Simulation summary

r²SCAN predicts that an interstitial N2 molecule in amorphous In-Ga-Zn oxide (In:Ga:Zn = 3:2:1) (charge 0, as an N2 molecule, with N bonded to no metal, and N bonded to no metal) (remark: a learned potential made the glass) has a mean atoms-in-molecules (AIM) charge of that nitrogen of -0.04 e.
r²SCAN gives GaP (F-43m) with Be on 1.56% of the Ga sites (3.9×10²⁰ cm⁻³) (periodic array of neutral dopants, at the undoped r2SCAN lattice, no spin-orbit coupling) (remark: the same calculation in HSE06 missed its lab check) a rigid-band optical mass of the undoped host at the same hole density of 0.440 m₀ and an unscreened ħω_p (undoped host, rigid bands, same hole concentration) of 1.10 eV.
rev-vdW-DF2 gives the reaction SiF2* → SiF* + F* on Si-terminated HfSi(210) (axes b < c < a) (remark: this method missed its lab check) a forward barrier Ea,fwd, referenced to the adsorbed reactant of 0.27 eV and a saddle-point energy with respect to the gaseous reactant of -1.63 eV.
LAK ΔSCF on r²SCAN geometries predicts that an O atom (neighbours In at 2.08 Å (which has 5 O), In at 2.12 Å (5 O), In at 2.12 Å (6 O); 2.32 Å from the defect) at an O vacancy (charge +2; the missing O was bonded to 3 In and 1 Ga; nearest metals In at 2.4 Å, In at 2.5 Å, In at 2.5 Å, Ga at 2.5 Å and Ga at 3.2 Å) in amorphous In-Ga-Zn oxide (In:Ga:Zn = 1:4:1) (remark: not checked against measurements; a learned potential made the glass; includes a lasting rearrangement of the glass; without the cell's charged background, about 0.2 eV higher per unit of positive charge) has an O 1s binding energy relative to the average for oxygen in the defect-free film of -0.06 eV.
rev-vdW-DF2 predicts that the band of the symmetric N-C stretch of CH3 bonded to N (one mode per cell) at the reacting site after the step SiMe3(NMe2) → SiMe3* + NMe2* on bare Mo(110) (1.1 nm² cell) (remark: not checked against measurements; the product may have lower forms) has an infrared intensity I⊥ (per cell, field perpendicular to the surface plane) of 5.8 km/mol.
GGA-PBEsol predicts that the band of the bend of OH bonded to In and Zn (mixed with the Ga-O stretch of O bonded to Ga and Si; the lower in wavenumber of 2 such; one mode per cell) at the reacting site after the step O-H* + O-SiH2(NEt2)* → (O)2SiH2* + HNEt2 (earlier: SiH2(NEt2)2 binds at O-H and loses NEt2 as HNEt2) on amorphous InGaZnO4 with 6.9 OH per nm² (1.2 nm² cell) (remark: not checked against measurements; one small patch, and a learned potential made the glass; the product may have lower forms; less sure, as it couples to atoms that were held; rough, from few k-points) has an in-plane infrared intensity Ix + Iy per cell of 110 km/mol.
GGA-PBEsol predicts that a single Au adatom at a B step (with a triangular microfacet) of Zn(0001) (remark: the same calculation in r2SCAN+rVV10 missed its lab check on metal adatoms; the adatom is metastable, as it's lower once it enters or rearranges the surface) has an energy change on adsorbing a free atom at the step's foot (negative if bound) of -3.716 eV.
B2GP-PLYP-D3(BJ)//ωB97X-D3(BJ) gives the gas-phase dissociation SbCl2(OiPr) → SbCl(OiPr) + Cl (remark: not checked against measurements) a dissociation energy at 0 K of 3.53 eV.
DD-r²SCAN gives P on Se's site in zinc-blende ZnSe (space group F-43m) (in its lowest form at each charge) (remark: not checked against measurements) a ΔV_rel (q = -1, EF = EV) of -5.0 Å3, an Ω_rel for q = -1 with EF at the conduction-band minimum of -16.2 Å3, a biaxial strain coefficient of the formation energy ((001) plane, tensile strain positive) in charge state -1, Fermi energy at the valence-band maximum of 17 meV/% and a dE^f/dε under [110] uniaxial tension, charge state -1, EF = EV of 9 meV/%.
GGA-PBEsol predicts that the band of the twist of CH2 bonded to C and O (the lower in wavenumber of 2 such; one mode per cell) at the reacting site after the step O-HfCl3* + glycol → O-HfCl2(OCH2CH2OH)* + HCl (earlier: HfCl4 binds at O-H and loses Cl as HCl) on α-cristobalite SiO2(101) with 4.9 single silanols per nm² (1.6 nm² cell) (remark: such values missed their lab check in r2SCAN+rVV10; another conformer than in r2SCAN+rVV10; the product may have lower forms) has an ω_harm of 1199 cm-1.
HSE06 gives Ti on Hf's site next to interstitial H in HfO2 (space group Pca21) (charge -2, spin 1/2, about C1 symmetry, nucleus: O with 1 Ti at 2.12 Å and 3 Hf at 2.13 to 2.23 Å, 2.12 Å from the atom with the most spin) (remark: the electron may be partly the host's own) a ¹⁷O principal hyperfine coupling constant (smallest in magnitude) of -0.69 MHz, a ¹⁷O HFC principal value Aii (second largest in magnitude) of 4.67 MHz, a ¹⁷O A-tensor eigenvalue of largest magnitude of 4.77 MHz and an A_iso^core(¹⁷O) of 0.17 MHz.
r²SCAN gives interstitial H at the perfect screw dislocation in InP (space group F-43m) (Burgers vector 1/2⟨110⟩, line along ⟨110⟩, core structure: glide set, reconstructed with a double period, one defect per 16.7 Å of line) a H nearest-neighbour distance at the dislocation core (q = +1) of 1.98 Å, a Löwdin charge on H at the dislocation core in charge state +1 of -0.16 e, a separation between the most favourable binding site and the centre of the dislocation core in charge state +1 of 1.1 Å and a ΔV/V (Voronoi) of its most favorable site in the clean core (q = +1) of 2.2 %.
r²SCAN gives a Ga atom (bonded to 4 O; 2.62 Å from the defect) at interstitial H (charge -1; as a hydroxyl; nearest metals Ga at 2.4 Å, Ga at 2.5 Å, Ga at 2.6 Å, Ga at 2.8 Å and Zn at 3.0 Å) in Ga-Zn-O in the amorphous phase (Ga:Zn at. ratio 2:1) (remark: not checked against measurements; a learned potential made the glass; metals trap two of the electrons; includes a lasting rearrangement of the glass; without the cell's charged background, about 0.2 eV higher per unit of positive charge; with the core hole its sign may differ) a Ga 1s binding energy shift without final-state effects, relative to the Ga average in the defect-free film of 0.36 eV and a Ga 1s binding energy shift in the initial-state approximation, relative to the same atom without the defect of 0.04 eV.
r²SCAN predicts that a vacancy of N next to interstitial H in BN (space group F-43m) (charge +2, C3v symmetry) (remark: the H fills the vacancy) has a bond length r(H–B) at the defect centre (96-site cell, one-point Brillouin-zone sampling) of 1.445 Å and a net spin magnetic moment of 0 μB.
r²SCAN on HSE06 geometries predicts that rhodium replacing zinc in wurtzite zinc monoxide (charge 0, spin 3/2, about C3v symmetry, nucleus: Rh with 4 O at 2.11 to 2.14 Å, part of the defect and with the most spin) (remark: transition-metal guests' couplings missed their lab check; the orbital term is left out, and may be large) has a Fermi contact hyperfine coupling of ¹⁰³Rh of 67.3 MHz and an anisotropic ¹⁰³Rh hyperfine constant b (A∥ = a + 2b) of 0.81 MHz.
ωB97X-D3(BJ) predicts that the gas-phase RhCl3 + SiHCl3 silylation product complex before separation into Rh(SiCl3)Cl2 and HCl (2S+1 = 1) has an overall charge on the first reactant's atoms by Hirshfeld (stockholder) partitioning of -0.12 e.